With r²SCAN+rVV10, we obtain for LaBi3S6 (Pmc21) a wavenumber of the lowest optical phonon at the Γ point of 16 1/cm, a highest zone-centre vibrational frequency including the LO shift of 304 1/cm and a mean polar phonon frequency of 36 1/cm.